Calculated properties

Q: What does Stillinger-Weber (force field) give for Cd2Zn3STe4 (R3m)?
A: The polycrystalline shear modulus in the Voigt-Reuss-Hill approximation is 21.23 GPa, the isotropic Young's modulus in the Voigt–Reuss–Hill (VRH) scheme is 56.10 GPa, the C11 is 78.63 GPa, the C12 is 38.04 GPa, the C13 is 36.49 GPa and the C33 is 91.98 GPa.

Q: What does MACE-MPA-0 (machine-learned potential) give for Ga3AlFe2O8 (R-3m, #166) (remark: not the ground state)?
A: The polycrystalline shear modulus in the Voigt-Reuss-Hill approximation is 54.86 GPa, the isotropic Young's modulus in the Voigt–Reuss–Hill (VRH) scheme is 148.4 GPa, the C11 is 260.9 GPa, the C12 is 135.1 GPa, the C13 is 109.4 GPa and the C33 is 283.7 GPa.

Task: estimate the PBEsol result for Th2HgMgN4 (Pmm2, #25).
Answer: polycrystalline shear modulus in the Voigt-Reuss-Hill approximation 49.34 GPa, isotropic Young's modulus in the Voigt–Reuss–Hill (VRH) scheme 127.4 GPa, Poisson's ratio νH in the Hill approximation 0.291, polycrystalline P-wave velocity 4.145 km/s, polycrystalline transverse sound velocity 2.249 km/s and elastic-constant Debye temperature TD 297.4 K

Q: What does PET-OMat-S (machine-learned potential) give for CdBeSe2 (Cm, #8)?
A: The polycrystalline shear modulus in the Voigt-Reuss-Hill approximation is 27.11 GPa, the isotropic Young's modulus in the Voigt–Reuss–Hill (VRH) scheme is 70.01 GPa, the Poisson's ratio νH in the Hill approximation is 0.291, the polycrystalline P-wave velocity is 4.256 km/s, the polycrystalline transverse sound velocity is 2.310 km/s and the elastic-constant Debye temperature TD is 270.5 K.

Task: estimate the PET-OMat-S (machine-learned potential) result for CuNi2Pt3 (P4/mmm, #123).
Answer: polycrystalline shear modulus in the Voigt-Reuss-Hill approximation 75.62 GPa, isotropic Young's modulus in the Voigt–Reuss–Hill (VRH) scheme 201.7 GPa, C11 330.1 GPa, C12 132.6 GPa, C13 165.5 GPa and C33 243.3 GPa

Task: estimate the SevenNet-l3i5 (machine-learned potential) result for AuCaBaAs (F-43m, #216).
Answer: polycrystalline shear modulus in the Voigt-Reuss-Hill approximation 4.32 GPa, isotropic Young's modulus in the Voigt–Reuss–Hill (VRH) scheme 12.53 GPa, C11 65.99 GPa, C12 29.71 GPa, C44 0.62 GPa and Poisson's ratio νH in the Hill approximation 0.450

Q: What does PET-MAD-S 1.6+D3(BJ) (machine-learned potential) give for CaThI6 (C2/m)?
A: The polycrystalline shear modulus in the Voigt-Reuss-Hill approximation is 7.80 GPa, the isotropic Young's modulus in the Voigt–Reuss–Hill (VRH) scheme is 19.07 GPa and the Poisson's ratio νH in the Hill approximation is 0.222.

Q: What does MACE-MPA-0 (machine-learned potential) give for AgCo2La (P4/mmm, #123)?
A: The polycrystalline shear modulus in the Voigt-Reuss-Hill approximation is 39.68 GPa, the isotropic Young's modulus in the Voigt–Reuss–Hill (VRH) scheme is 105.0 GPa, the C11 is 142.7 GPa, the C12 is 73.19 GPa, the C13 is 78.80 GPa and the C33 is 141.1 GPa.

Task: estimate the PET-OMat-S (machine-learned potential) result for HgMg3S4 (Cmmm, #65) (remark: doubtful: the cell is unstable against strain in DFT).
Answer: polycrystalline shear modulus in the Voigt-Reuss-Hill approximation 24.70 GPa, isotropic Young's modulus in the Voigt–Reuss–Hill (VRH) scheme 66.58 GPa, Poisson's ratio νH in the Hill approximation 0.348, polycrystalline P-wave velocity 4.910 km/s, polycrystalline transverse sound velocity 2.372 km/s and elastic-constant Debye temperature TD 297.5 K

Task: estimate the EAM (force field) result for Mo7Ta (P4/mmm, #123).
Answer: polycrystalline shear modulus in the Voigt-Reuss-Hill approximation 116.8 GPa, isotropic Young's modulus in the Voigt–Reuss–Hill (VRH) scheme 304.7 GPa, C11 412.9 GPa, C12 191.1 GPa, C13 174.2 GPa and C33 424.3 GPa

Q: What does PBEsol give for Rb2Sb2STe2Se (P1)?
A: The polycrystalline shear modulus in the Voigt-Reuss-Hill approximation is 4.70 GPa, the isotropic Young's modulus in the Voigt–Reuss–Hill (VRH) scheme is 12.44 GPa, the max. Γ phonon freq. (computed cell) is 323.5 cm^-1, the Poisson's ratio νH in the Hill approximation is 0.322, the polycrystalline P-wave velocity is 2.027 km/s and the polycrystalline transverse sound velocity is 1.039 km/s.

Q: What does PET-OMAD-S (machine-learned potential) give for PtPdSi (F-43m, #216)?
A: The polycrystalline shear modulus in the Voigt-Reuss-Hill approximation is 40.63 GPa, the isotropic Young's modulus in the Voigt–Reuss–Hill (VRH) scheme is 114.0 GPa, the C11 is 242.6 GPa, the C12 is 173.3 GPa, the C44 is 45.21 GPa and the Poisson's ratio νH in the Hill approximation is 0.403.

Task: estimate the LDA result for ZnCaBr2 (R-3m, #166) (remark: doubtful: it relaxed to a cell whose proportions differ from the given one's by over 8%).
Answer: polycrystalline shear modulus in the Voigt-Reuss-Hill approximation 6.86 GPa, isotropic Young's modulus in the Voigt–Reuss–Hill (VRH) scheme 17.56 GPa, C11 30.21 GPa, C12 7.21 GPa, C13 7.70 GPa and C33 17.60 GPa

Q: What does MACE-MPA-0 (machine-learned potential) give for InAl2BSb4 (R3m)?
A: The polycrystalline shear modulus in the Voigt-Reuss-Hill approximation is 20.38 GPa, the isotropic Young's modulus in the Voigt–Reuss–Hill (VRH) scheme is 54.12 GPa, the C11 is 79.63 GPa, the C12 is 35.79 GPa, the C13 is 36.51 GPa and the C33 is 96.20 GPa.

Q: What does PET-MAD-S 1.6+D3(BJ) (machine-learned potential) give for AlYLa2O6 (R-3, #148)?
A: The polycrystalline shear modulus in the Voigt-Reuss-Hill approximation is 43.98 GPa, the isotropic Young's modulus in the Voigt–Reuss–Hill (VRH) scheme is 120.3 GPa, the C11 is 266.7 GPa, the C12 is 118.7 GPa, the C13 is 87.24 GPa and the C33 is 244.8 GPa.

Task: estimate the PET-OMat-S (machine-learned potential) result for Cd2Co3B2 (Cmmm, #65).
Answer: polycrystalline shear modulus in the Voigt-Reuss-Hill approximation 54.96 GPa, isotropic Young's modulus in the Voigt–Reuss–Hill (VRH) scheme 144.3 GPa, Poisson's ratio νH in the Hill approximation 0.312, polycrystalline P-wave velocity 4.880 km/s, polycrystalline transverse sound velocity 2.550 km/s and elastic-constant Debye temperature TD 372.2 K